Simulation summary

| Crystal | Symmetry | Case | lab value | Theory | Remark | Result |
|---|---|---|---|---|---|---|
| a-HfO2 with an OH site density of 6.7 sites/nm² | - | butyltrihydroxysilane adsorbed, surface cell area 1.19 nm², p = 10 Pa | - | transition-state theory on rev-vdW-DF2//r²SCAN+rVV10 | not checked against measurements; one patch of a glass that a learned potential made | log10 of the equilibrium fractional coverage by the intact molecule at 250 °C, ignoring reactions -1.2 |
| layered hexagonal phase of GaN with an yttrium cation fraction of 8.33%, constrained to stay flat | - | zero external stress, random alloy modelled by one Ga44Y4N48 SQS | - | LDA | not checked against measurements | lattice parameter a 3.341 Å; c 4.661 Å |
| HfO2/SiO2/(001) Si heterostructure | - | mean line of the regular Si atoms inside the amorphous SiO2 on the channel's upper face in a stack | - | PBEsol ΔSCF on HSE06 geometries | one small model of the interface; includes this model's interface dipole | Si 2p core-level binding energy referenced to the VBM of silicon and calibrated against one experimental peak 103.04 eV |
| β-Si3N4(0001) with 6.0 NH2 and 6.0 NH per nm² | - | reaction N-SiH2(NHtBu)* + NH3 → N-SiH2(NH2)* + tBuNH2 (co-reactant's ligand exchange; following N-H* + SiH2(NHtBu)2 → N-SiH2(NHtBu)* + tBuNH2; the grafted Si is bonded to one NH of the surface), 1.50 nm² cell | - | RPBE//r²SCAN+rVV10 | r2SCAN+rVV10 missed its lab check on barriers | E_a (relative to the adsorbed state) 1.42 eV; transition state energy with respect to the isolated reactants 1.48 eV; activation energy of the reverse reaction starting from the adsorbed products 1.64 eV; max(E_j − E_i) over all states i and later states j of the reaction path, including the desorbed state 1.48 eV |
| an O vacancy near the interface of monoclinic HfO2(001) on amorphous SiO2 | - | 6.0 Å into the amorphous SiO2 from interface 1, total charge 0, reaction: Si-Si + H2 → Si-H + H-Si | - | HISS | one path at one site in one model; an end point may not be fully relaxed; the path dips below its start; the reactants have a lower arrangement; not checked against measurements | forward energy barrier 2.65 eV; energy of the final state relative to the initial state -0.09 eV |
| copper | Fm-3m, #225 | unsupported 1.86-nm-thick nanosheet with (111) faces, made, 9 atomic layers thick, top surface covered by an ordered fluorine overlayer at 9 atoms nm⁻², T = 300 K, current ∥ [10-1] | - | RPBE on rescaled r²SCAN geometries | not checked against measurements | ballistic-limit G/W (chemical potential shift Δμ = -0.2 eV) 20.5 G₀/nm; ballistic-limit G/W (chemical potential shift Δμ = -0.1 eV) 21.2 G₀/nm; ballistic-limit G/W (chemical potential shift Δμ = +0.1 eV) 19.8 G₀/nm; ballistic-limit G/W (chemical potential shift Δμ = +0.2 eV) 20.3 G₀/nm |
| L12 scandium trialuminide | - | Zr dopant on an Al site | - | PBEsol | not checked against measurements | minimum principal component of the elastic dipole tensor (positive = expansive) 6.2 eV; P_2, elastic dipole tensor eigenvalue with P_1 ≤ P_2 ≤ P_3 (positive for expansion) 6.2 eV; highest principal component of the elastic dipole tensor, P_max (positive for expansion of the host) 9.5 eV |
| slab model of the tetragonal ZrO2 (001) surface (P42/nmc, free-standing, 6 cation layers) | - | H2O adsorbed on both surfaces at 1 per 26 Å² each, indexed to lattice parameters 3.6, 3.6 and 5.2 Å | - | one-shot HSE06 on r²SCAN+rVV10 orbitals and geometries | not checked against measurements; the film left that phase as it relaxed, and what it became depends on the search; sensitive to the arrangement of H; the k-mesh can miss a band edge | mean IE of the two faces 7.91 eV; EA (average of both surfaces) 2.22 eV; theoretical band-gap energy (counting any surface states) 5.69 eV |
| methylated a-SiO2 (SiOCH model, 2.8 Si-CH3/nm², 1.4 OH/nm²) after the reaction O-H* + WF6 → O-WF5* + HF | - | H2 adsorbed, slab cell with a surface area of 1.45 nm² | - | HSE06-D3(BJ)//r²SCAN+rVV10 | not checked against measurements; one patch of a glass that a learned potential made; the slab may have a lower form | adsorption energy of the intact molecule, negative when bound -0.11 eV |
| interstitial H in amorphous In-Ga-Zn oxide (In:Ga:Zn = 1:3:2) | - | mean over samples | - | HSE06 + transition-state theory with r²SCAN prefactors | a learned potential made the glass; the activation energy is too high, to judge by measurements | lg(D / cm² s⁻¹) at 100 °C, Fermi level at E_C, with trapping at charge -1 -19.0; lg(D / cm² s⁻¹) at 200 °C, Fermi level at E_C, with trapping at charge -1 -15.2; lg(D / cm² s⁻¹) at 300 °C, Fermi level at E_C, with trapping at charge -1 -12.8; lg(D / cm² s⁻¹) at 400 °C, Fermi level at E_C, with trapping at charge -1 -11.1 |
| O-covered Mo(110) (0.50 ML, threefold sites, 2×1) | - | surface Mo atom (bonded to 2 O and 10 Mo, and to O of the adsorbate; 1.1 Å below the adsorbate-free surface's top heavy atom) beside intact adsorbed iPrOH, surface coverage 0.89 nm⁻² | - | PBEsol ΔSCF on r²SCAN+rVV10 geometries | - | Mo 3d5/2 core-electron binding energy (CEBE) from E_F on a scale anchored to one measured line 228.32 eV; Mo 3d5/2 chemical shift referenced to the substrate's own Mo 3d5/2 line 0.43 eV |
| amorphous In-Ga-Zn oxide (In:Ga:Zn = 4:1:1) | - | In atom (bonded to 5 O; 3.01 Å from the defect) at interstitial H (charge +1; as a hydroxyl; nearest metals Zn at 2.5 Å, In at 2.6 Å, Ga at 2.6 Å, In at 2.7 Å and In at 3.0 Å) | - | r2SCAN | such values missed their lab check, which had only other elements; a learned potential made the glass | indium-115 quadrupolar coupling C_Q -288 MHz; η (EFG) 0.79 |
| amorphous In-Ga-Zn-O (In:Ga:Zn = 5:1:6) | - | In atom (bonded to 5 O; 2.67 Å from the defect) at interstitial H (charge -1; as a hydroxyl; nearest metals In at 2.6 Å, In at 2.7 Å, In at 2.7 Å, Zn at 2.8 Å and Ga at 2.9 Å) | - | LAK on r²SCAN geometries | such values missed their lab check, which had only other elements; a learned potential made the glass; metals trap two of the electrons, and in HSE06 such forms are almost never as stable as charge +1; includes a lasting rearrangement of the glass | indium-115 quadrupolar coupling C_Q -190 MHz |
| tantalum(III) nitride | P-6m2, #187 | interstitial He diffusion | - | RPBE on rescaled r²SCAN geometries | not checked against measurements | E_m along [001] (no ZPE) 1.11 eV; activation energy for migration parallel to [001] including r2SCAN zero-point energy 1.04 eV |
| a-Al2O3 with an OH site density of 7.2 sites/nm² | - | reaction OH* + OctPO3H2 → C8H18O3P* + H2O (OctPO3H2 = octylphosphonic acid), surface cell area 2.22 nm², p = 10 Pa | - | transition-state theory on ωB97M-V//r²SCAN+rVV10 | r2SCAN+rVV10 missed its lab check on sticking probabilities; no saddle was found; one patch of a glass that a learned potential made; the path is probably at a poor site; the slab has a lower form; with estimated vibrations | log10 of the reactive sticking coefficient at 250 °C 0.0 |
| Sc-doped polar orthorhombic Hf0.25Zr0.75O2 (Pca2₁) with Sc on 6.25% of cation sites and charge-compensating vacancies on 1.56% of O sites | - | zero external stress, random alloy modelled by one Zr23Hf7Sc2O63 SQS | - | LDA | not checked against measurements | isotropic aggregate bulk modulus, (K_V + K_R)/2 225 GPa; isotropic aggregate shear modulus, (G_V + G_R)/2 105 GPa |
| amorphous InGaZnO4 | - | O atom (bonded to 1 Ga and 3 Zn; 2.77 Å from the defect) at an O vacancy holding one H (charge +1; as H on metal; the missing O was bonded to 3 In and 1 Zn; nearest metals Zn at 1.9 Å, In at 2.0 Å, In at 2.4 Å, In at 2.4 Å and Ga at 3.5 Å) | - | LAK on r²SCAN geometries | such values missed their lab check; a learned potential made the glass | ¹⁷O QCC (C_Q) -3.20 MHz |
| bare, unpassivated (100) TiN | - | surface Ti atom (bonded to 5 N, and to S of the adsorbate; 0.1 Å below the adsorbate-free surface's top heavy atom) beside intact adsorbed BuSH, surface coverage 0.86 nm⁻² | - | r²SCAN+rVV10 | - | shortest Ti–N bond 2.07 Å; largest bonded Ti–N distance 2.13 Å; Ti–S bond length to the adsorbate 2.69 Å |
| dissociative (e,2e) reaction of gas-phase IrF(NH2) leading to neutral Ir(NH2) and the F⁺ ion | - | - | - | r²SCAN-D4//ωB97X-D3(BJ) | not checked against measurements; a ground state's spin is unsure | E_th (thermochemical, 0 K) 22.44 eV |
| Ga3≡N• dangling bond near the Si3N4/polar GaN interfaces | - | 0.8 Å into the GaN from interface 2, the N face, (000-1), of GaN against Si3N4, total charge 0, reaction: N-H + H′2 → N-H′ + HH′ | - | HSE06 | one path at one site in one model; an end point may not be fully relaxed; the path dips below its start; not checked against measurements | energy of the final state relative to the initial state 0.00 eV |
| diamond cubic Si | Fd-3m | Cu on Si's site, net spin 1 μB at charge 0 and 0 μB at charge -1 | - | HISS | the spin is unsure; a lower electronic state was found; such values missed their lab check | emission FWHM at 0 K for hole capture in charge state -1 0.10 eV |
| amorphous HfO2/amorphous InGaZnO4 heterostructure | - | O atom (bonded to 2 Ga at 1.86 to 1.89 Å, 1 Hf at 2.26 Å and 1 In at 2.34 Å; 3.3 Å from the defect's centre; 2.0 Å into the amorphous InGaZnO4 from the interface) at interstitial H (charge +1; 0.4 Å into the amorphous HfO2 from the interface) in a stack | - | PBEsol ΔSCF on HSE06 geometries | atoms' shifts narrowly missed their lab check; one small model of the interface; includes a wider rearrangement of the stack | oxygen 1s binding energy minus its average over the interior of the amorphous InGaZnO4 lacking the defect 0.78 eV; initial-state part of ΔE_B(O 1s) w.r.t. the mean E_B of interior sites in amorphous InGaZnO4 with the defect absent 0.64 eV; total minus initial-state O 1s BE shift, both measured from the mean line inside the amorphous InGaZnO4 with the defect absent 0.14 eV |
| the reaction PhEt* → cyclo[C(CHCH3)CHCHCHCHCH]* + H* on Ru(10-11) | - | PhEt: ethylbenzene | - | non-spin-polarized r²SCAN+rVV10//rev-vdW-DF2 in VASP | the same calculation in rev-vdW-DF2 missed its lab check; these minima needn't be the lowest | E_TS − E_min, with min the local minimum just before the transition state 0.048 eV; reverse activation energy relative to the adjacent product-side local minimum 0.646 eV |
| gaseous Ru(cymene)(chd) | - | 10 Pa in 100 Pa of N2, chd: 1,3-cyclohexadiene, cymene: p-cymene | - | unimolecular rate theory on r²SCAN-D4//PBE0-D3(BJ) | the same calculation in ωB97M-V missed its lab check on main-group rates; faster routes may be missing | log₁₀ k_uni,tot (s⁻¹), upper bound for one-step decomposition at T = 100 °C -20.4; log₁₀ k_uni,tot (s⁻¹), upper bound for one-step decomposition at T = 200 °C -11.9; log₁₀ k_uni,tot (s⁻¹), upper bound for one-step decomposition at T = 300 °C -6.4; log₁₀ k_uni,tot (s⁻¹), upper bound for one-step decomposition at T = 400 °C -2.5; temperature at which the upper bound on the total single-step unimolecular decomposition rate constant reaches 0.01 s⁻¹ 415 °C |
| reaction cyclo[CCCHCHCHCH]* → CHCHCHCCCH* on Si-terminated hexagonal MoSi2(10-11) | - | - | - | harmonic transition-state theory on rev-vdW-DF2 | this method missed its lab check on barriers | log10 of the rate constant of the forward reaction in s⁻¹ at 200 °C -6.2; log10 of the rate constant of the forward reaction in s⁻¹ at 300 °C -2.9; log10 of the rate constant of the forward reaction in s⁻¹ at 400 °C -0.6; log10 of the reverse rate coefficient in s⁻¹ at 300 °C 2.9 |
| antimony–bismuth neutral-atom pair in isolation | - | lowest electronic state found, relative to the separated-atom limit | - | scalar-relativistic ωB97M-V | not checked against measurements; lacks spin-orbit coupling, which matters here | interatomic potential at 2 Å 2.849 eV; interatomic potential at 2.2 Å -0.831 eV; interatomic potential at 2.4 Å -2.099 eV |
| SiH2F2 on Si-terminated RhSi(011) in the MnP structure, indexed with b < a < c | - | - | - | optB88-vdW//rev-vdW-DF2 | the same calculation in rev-vdW-DF2 missed its lab check on binding energies; some starts fell apart, so it may be short-lived | Gibbs adsorption energy within the harmonic approximation at 200 °C and 10 Pa 0.67 eV; Gibbs adsorption energy within the harmonic approximation at 300 °C and 10 Pa 0.91 eV; Gibbs adsorption energy within the harmonic approximation at 400 °C and 10 Pa 1.15 eV |
| wurtzite zinc monoxide | - | N dopant on an O site | ZnO (P63mc): defect level above the valence band = 180 meV (for N, acceptor, photoluminescence), defect level above the valence band = 1.46 eV (for N, deep acceptor, (0/-1) transition, N on O site, photoluminescence) | HSE06 | the host's gap may be too narrow; not checked against measurements | E(+/0) - E_VBM 0.39 eV; E_CBM - E(+/0) 2.16 eV; E(0/−) - E_VBM 1.37 eV; E_CBM - E(0/−) 1.18 eV |
| fcc Cu(111) / 1 atomic plane of bcc W(110) / fcc Cu(111) junction | - | bottom-to-top order, 9:7:9 commensurate interface supercell (surface cells per layer), max. strain 1.7%, layer-to-layer twist of close-packed rows 7°, then 7°, top and bottom electrodes aligned | - | LAK + Landauer transport | the same calculation in r2SCAN missed its lab check on sharp joins of pure metals; an idealized interface | resistance-area product 0.842 fΩ m²; ⟨R⟩, average electron reflection probability 48.4 %; area-normalized Landauer conductance 0.5748 ×10¹⁵ S/m² |
| iridium | Fm-3m, #225 | large single-layer 2D island on the (100) terrace, non-reconstructed, 0 K Wulff shape, step directions considered: [010] and [011] | - | LDA on rescaled PBEsol geometries | the same calculation in r2SCAN+rVV10 missed its lab check; not converged with the slab's thickness or the k-mesh | island width ratio w_max/w_min 1.41; relative contribution of step edges parallel to [010] to the island perimeter 0.0 %; relative contribution of step edges parallel to [011] to the island perimeter 100 % |
| HfF4(100) | - | ligand transfer F* + BCl3 → Cl* + BFCl2, which hands Cl to a top Hf atom (originally bonded to 6 F), 1.52 nm² cell | - | r²SCAN+rVV10 | - | zero-point correction to the activation barrier from the adsorbed state -0.02 eV; ZPE correction to the transition-state energy (vs. separated reactants) 0.01 eV; ZPVE correction to the adsorption energy before reaction 0.03 eV; ZPVE correction to ΔE_rxn (separated products relative to separated reactants) 0.02 eV |
| the reaction SiF2N(CH3)2* → N(CH3)2* + SiF2* on Si-terminated CoSi2(111) | - | - | - | optB88-vdW//rev-vdW-DF2 | the same calculation in rev-vdW-DF2 missed its lab check | activation energy from the adsorbed reactant 0.91 eV |